Q: What does rev-vdW-DF2 give for NbWMo2Se8 [#25]?
A: The isotropic shear modulus μ (Hill approximation) is 30.44 GPa, the Hill-averaged Young's modulus is 75.39 GPa and the Voigt-Reuss-Hill Poisson ratio ν_VRH is 0.238.